Calculated properties

| formula | case | theory | remark | Gibbs energy rise at 25 °C (between the two points that set ωB97M-V's barrier) [kJ/mol] |
|---|---|---|---|---|
| aqueous cleavage of the Si-Si bond of Si(SiH3)(CH3)(OH)-SiH3 (a cluster model of silicon with carbon) by OH⁻ | 3 further explicit waters, etchant at 1 mol/L, associative path | B3LYP-D4/C-PCM | this method missed its lab check; B3LYP-D4 and ωB97M-V disagree, so the saddle may be misplaced | 87.9 |
| wet-etch reaction in which aqueous F⁻ breaks the Si-Si bond of silicon modeled as a Si(SiH3)2(OH)-SiH3 cluster | 4 further explicit waters, etchant at 1 mol/L, associative path | B3LYP-D4/C-PCM | this method missed its lab check | 82.5 |
| Si–N bond scission by NH4⁺/HF2⁻ in water for the Si(NH2)3-N(SiH3)2 cluster model of silicon nitride | 3 further explicit waters, etchant at 1 mol/L, its parts already together, associative path | B3LYP-D4/C-PCM | this method missed its lab check; probably overstates the barrier, as another protonated group would leave first; a lower path may exist; ωB97M-V's Si-N barriers are far below those from measured etch rates | 101.1 |
| aqueous-phase scission of the tantalum–oxygen bond in TaO(OH)2-OTaO(OH)2 (a molecular model for Ta2O5) by the H2PO4⁻ ion | 3 further explicit waters, etchant at 1 mol/L, a path on which the metal first binds the new group | B3LYP-D4/C-PCM | this method missed its lab check; rough, as its top isn't a saddle; the metal has fewer neighbors than in many solids, so may react far more easily than its film; the metal may hold too few waters; ωB97M-V's barriers on metals are below measured ones; forms with a further bridge, which can be much lower, were left out | 46.8 |
| neutral Hf–O bond hydrolysis in Hf(OH)2F–OHf(OH)3 (HfO2 cluster model) in water | 3 further explicit waters, in pure water, hydrolysis | B3LYP-D4/C-PCM | this method missed its lab check; the metal has fewer neighbors than in many solids, so may react far more easily than its film; the metal may hold too few waters; ωB97M-V's barriers on metals are below measured ones; forms with a further bridge, which can be much lower, were left out | 50.9 |
| neutral hydrolysis of the Si–C bond of the SiC or SiCO model cluster SiF3-CH2CH2SiH3 in water | 3 further explicit waters, in pure water, associative path | B3LYP-D4/C-PCM | this method missed its lab check | 154.2 |
| aqueous cleavage of the Si-F bond of Si(SiH3)3-F (a cluster model of silicon after a halogen's etch) by water (helped by F⁻) | 3 further explicit waters, etchant at 1 mol/L, associative path | B3LYP-D4/C-PCM | this method missed its lab check | 44.8 |
| attack of the F⁻ ion on Si(SiH3)3–Cl (a cluster mimicking halogen-etched silicon) with Si–Cl bond cleavage under aqueous conditions | 1 further explicit water, etchant at 1 mol/L, associative path | B3LYP-D4/C-PCM | this method missed its lab check; rough, as its top isn't a saddle; with so few waters the separated reactants lie too high, so the etchant seems too reactive | 31.3 |
| the aqueous cleavage of the Si-O bond of Si(OH)3-OB(OH)3⁻ (a cluster model of borosilicate glass) by HF with H3O⁺ | 3 further explicit waters, etchant at 1 mol/L, its parts already together, associative path | B3LYP-D4/C-PCM | this method missed its lab check | 59.8 |
| aqueous cleavage of the Si-O bond of SiF-O at a corner of the cage Si4O6, whose other corners bear H (a cluster model of SiO2) by water | 3 further explicit waters, in pure water, associative path | B3LYP-D4/C-PCM | this method missed its lab check | 23.5 |
| aqueous oxidation of the Si-Si bond of Si(OH)F-Si on an edge of a ten-atom cage cut from silicon and capped with H, as on a (100) face (a cluster model of silicon) by peracetic acid | 3 further explicit waters, etchant at 1 mol/L, multistep oxidation | B3LYP-D4/C-PCM | this method missed its lab check | 62.9 |
| aqueous-phase scission of the germanium–tin bond in Ge(OH)3-SnH3 (a molecular model for GeSn) by the OH⁻ ion | 3 further explicit waters, etchant at 1 mol/L, associative path | B3LYP-D4/C-PCM | this method missed its lab check | 84.7 |
| the aqueous cleavage of the Si-N bond of Si(NHSiH3)2F-NHSiH3 (a cluster model of silicon nitride) by water (helped by NH4⁺) | 3 further explicit waters, etchant at 1 mol/L, associative path | B3LYP-D4/C-PCM | this method missed its lab check; ωB97M-V's Si-N barriers are far below those from measured etch rates | 82.7 |
| the aqueous cleavage of the Si-O bond of SiH2(OSiH3)-OSiH3 (a cluster model of hydrogen silsesquioxane) by HF2⁻ | 3 further explicit waters, etchant at 1 mol/L, associative path | B3LYP-D4/C-PCM | this method missed its lab check | 51.8 |
| aqueous-phase scission of the silicon–oxygen bond in Si(OH)3-OSi(OH)3 (a molecular model for SiO2) by the OH⁻ ion | 2 further explicit waters, etchant at 1 mol/L, associative path | B3LYP-D4/C-PCM | this method missed its lab check | 64.7 |
| Si–N scission reaction between F⁻ and a water-solvated silicon nitride cluster (Si(NHSiH3)(NH2)2-NH2) | 3 further explicit waters, etchant at 1 mol/L, associative path | B3LYP-D4/C-PCM | this method missed its lab check; ωB97M-V's Si-N barriers are far below those from measured etch rates | 77.6 |
| H2PO4⁻-assisted hydrolysis of the Si–N bond in Si(NHSiH3)3-NH2 (a silicon nitride cluster model) in aqueous solution | 3 further explicit waters, etchant at 1 mol/L, associative path | B3LYP-D4/C-PCM | this method missed its lab check; ωB97M-V's Si-N barriers are far below those from measured etch rates | 55.1 |
| aqueous cleavage of the Si-O bond of Si(CH3)-O at a corner of the cage Si4O6, whose other corners bear H (a cluster model of a low-k organosilicate) by HF | 3 further explicit waters, etchant at 1 mol/L, associative path | B3LYP-D4/C-PCM | this method missed its lab check | 52.7 |
| Si–Si bond cleavage in the silicon cluster model SiH(SiH3)2-SiH3 by two HF molecules in aqueous solution | 3 further explicit waters, etchant at 1 mol/L, its parts already together, associative path | B3LYP-D4/C-PCM | this method missed its lab check | 153.1 |
| aqueous Ga-N scission with NH3 as the etching species (Ga(OH)2(H2O)-NHGa(OH)2(H2O) cluster for GaN) | 3 further explicit waters, etchant at 1 mol/L, a path on which the metal first binds the new group | B3LYP-D4/C-PCM | this method missed its lab check; the metal has fewer neighbors than in many solids, so may react far more easily than its film; the metal may hold too few waters; ωB97M-V's barriers on metals are below measured ones; forms with a further bridge, which can be much lower, were left out | 67.6 |
| the aqueous cleavage of the Si-O bond of Si(OH)3-OPO(OH)2 (a cluster model of phosphosilicate glass) by OH⁻ | 3 further explicit waters, etchant at 1 mol/L, associative path | B3LYP-D4/C-PCM | this method missed its lab check | 69.0 |
| the aqueous oxidation of the Ge-Si bond of GeH(SiH3)(OH)-SiH3 (a cluster model of SiGe) by HO2⁻ | 3 further explicit waters, etchant at 1 mol/L, multistep oxidation | B3LYP-D4/C-PCM | this method missed its lab check; ωB97M-V's barriers for Ge and SiGe are far above those from measured etch rates | 27.5 |
| HCl-induced Si–Si bond scission in the silicon model cluster SiH2(SiH3)–SiH3 in the aqueous phase | 3 further explicit waters, etchant at 1 mol/L, its parts already together, direct path with no adduct | B3LYP-D4/C-PCM | this method missed its lab check | 140.8 |
| Si–O scission (cluster: Si(CH3)(OH)2-OSi(OH)3, model for: low-k OSG, etchant: aq. HF2⁻) | 3 further explicit waters, etchant at 1 mol/L, associative path | B3LYP-D4/C-PCM | this method missed its lab check | 44.7 |